First-principles data

* Ga₇PAs₆ (#8), neutral Ga vacancy (VGa) (site 6 of 7), 42-atom supercell: DFT-HSE06 (remark: doubtful: the cells may be in different spin or electronic states, so their differences needn't come from the stated change) calculated maximum gap around the Fermi energy 1.139 eV
* CaAg2Ga2 (P4/nmm), (100) surface, 4.3 Å film: DFT-PBEsol work function φ 3.98 eV
* platinum bismuth selenide PtBiSe (#198), W incorporated on the Bi sublattice (WBi), 1 in every 8 substituted: DFT-HSE06 D(E) averaged from about 0.4 eV below to about 0.4 eV above EF 0.343 states/eV per atom
* cesium cadmium chloride Cs₃CdCl₅ (#140), neutral Cd vacancy (VCd), 36-atom supercell: r2SCAN+D3(BJ)-ATM calculated maximum gap around the Fermi energy 2.717 eV, calculated gap between the highest occupied and lowest unoccupied levels 1.149 eV
* lanthanum yttrium gallium oxide LaYGa₂O₆ (#155): SCAN+rVV10 hole eff. mass (directional harmonic avg.) 1.632 m₀
* cation-ordered rock salt lithium orthoniobate: DFT (LDA) (remark: doubtful: it includes the strain energy of another functional's geometry) enthalpy of formation -2.73 eV/atom
* C40 NbSi2 (P6222), (0001) surface, 11.0 Å film: DFT (LDA) D(E) averaged from about 0.2 eV below to about 0.2 eV above EF 0.775 states/eV per atom
* manganese nickel silicide Mn₂Ni₃Si (#194), Sn incorporated on the Si sublattice (SnSi), 1 in every 6 substituted: DFT-PBEsol D(E) averaged from about 0.4 eV below to about 0.4 eV above EF 0.704 states/eV per atom, spin polarization P close to the Fermi level -23.37 %, total magnetic moment per cell 47.82 μB, maximum local spin moment 3.498 μB
* scandium oxybromide, neutral O vacancy (VO) in a sheet, 24-atom supercell, referenced to the pure elements: DFT (LDA) (remark: doubtful: it includes the strain energy of another functional's geometry) defect formation energy 7.08 eV
* discandium carbide (#164), Nb incorporated on the Sc sublattice (NbSc), 1 in every 18 substituted: DFT-PBEsol substitution energy E_sub 0.15 eV
* vanadium pentoxide (#9), neutral interstitial H atom (Hᵢ), 28-atom supercell: DD-RSH-CAM total magnetic moment per cell 1 μB, maximum local spin moment 1.077 μB
* CrRh3 (P-6m2): MACE-MPA-0 (machine-learned potential) volume per atom 13.6 Å^3/atom
* MnFe₃ intermetallic (#123), (110) slab, film 3.9 angstroms in thickness: DFT-PBEsol γ_surf 3.06 J m⁻²
* Al₃GaPSb₃ (#6): DFT-HSE06 calculated bandgap energy 0.47 eV
* hexagonal zinc metatitanate, Se incorporated on the Zn sublattice (SeZn), 1 in every 8 substituted: DD-r2SCANH calculated gap between the highest occupied and lowest unoccupied levels 2.833 eV
* Ti2Pt2In, (100) film, about 7 Å thick (on the ordered crystal's own axes), with Au for the outermost Pt: DFT-PBEsol D(E) averaged from about 0.2 eV below to about 0.2 eV above EF 1.246 states/eV per atom
* hexagonal La2O3 (P-3m1), V substituting for La, 1 in 18: WC (remark: doubtful: it includes the strain energy of another functional's geometry) substitution energy E_sub 4.18 eV
* tin mercury sulfide SnHgS₂ (#164), (112̄0) slab, film 5.4 angstroms in thickness: TM conduction band minimum below the vacuum level 4.39 eV
* CaZnGa₃ intermetallic (#119), (100) slab, film 8.3 angstroms in thickness: DFT-r2SCAN γ_surf 0.96 J m⁻²
* RuNi4Al5 (C2/m), (100) surface, 11.8 Å film: DFT-r2SCAN mean NN distance 2.426 Å, separation of the film's two opposite outermost atomic planes 10.56 Å, minimum atomic pair distance r_min 2.333 Å
* LaRhSn₃ intermetallic (#107), (100) slab, film 4.7 angstroms in thickness: HISS+SOC (remark: doubtful: it includes the strain energy of another functional's geometry) γ_surf 0.94 J m⁻²
* thallium hafnium selenide Tl₂HfSe₃ (#11), (010) slab, film 5.9 angstroms in thickness: DFT-HSE06 γ_surf 0.32 J m⁻²
* zirconium iridium boride ZrIr₃B₄ (#176), C incorporated on the B sublattice (CB) (6-fold site), 1 in every 16 substituted: DFT-HSE06 substitution energy E_sub 2.69 eV
* SrCa2Ni9 (R-3m): SevenNet-l3i5 (machine-learned potential) elastic stiffness coefficient c44 48.14 GPa, highest Γ-point phonon frequency of the simulation cell 262.8 cm-1, mixing energy relative to CaNi₃ and SrNi₃ in the R3̄m structure -9.281 meV per atom, Poisson's ratio (Hill) 0.307, vL (polycrystal) 5.003 km s⁻¹, transverse elastic wave velocity in the polycrystal 2.639 km s⁻¹
* Ir2Rh7 (P-31m): DFT-r2SCAN lattice parameter a 4.668 Å, unit cell dimension c 6.590 Å, density 14.75 g/cc, mean NN distance 2.687 Å, minimum atomic pair distance r_min 2.686 Å
* ScRuPtSn (I-4m2), Ge substituting for Sn, 1 in 8: DFT-HSE06 D(E) averaged from about 0.4 eV below to about 0.4 eV above EF 0.206 states/eV per atom
* ZrPtGa intermetallic (#190), Hf incorporated on the Zr sublattice (HfZr), 1 in every 12 substituted: DFT-HSE06 D(E) averaged from about 0.4 eV below to about 0.4 eV above EF 0.261 states/eV per atom
* Sr₃Pt₇Au₂ intermetallic (#12), neutral Pt-on-Au antisite defect (PtAu), 36-atom supercell, referenced to the pure elements: DFT-r2SCAN defect formation energy -0.06 eV
* ruthenium chromium oxide RuCrO₄ (#65), (100) slab, film 12.6 angstroms in thickness: DFT-r2SCAN (remark: doubtful) calculated bandgap energy 0.00 eV
* cesium ytterbium iodide CsYbI₃ (#62), (001) slab, film 8.3 angstroms in thickness: DFT-HSE06 (remark: 4f levels left out) conduction band minimum below the vacuum level 1.85 eV
* Cd3Zn2S2Te3 (Cm): DFT-HSE06 calculated maximum gap around the Fermi energy 0.801 eV, calculated gap between the highest occupied and lowest unoccupied levels 0.801 eV
* LaRuNAs (#129): DFT-PBEsol D(E) averaged from about 0.2 eV below to about 0.2 eV above EF 0.448 states/eV per atom, VRH shear modulus G 75.36 GPa, Young's modulus (Voigt–Reuss–Hill average) 194.5 GPa, elastic stiffness coefficient c11 224.6 GPa, elastic stiffness coefficient c12 98.86 GPa, elastic stiffness coefficient c13 114.2 GPa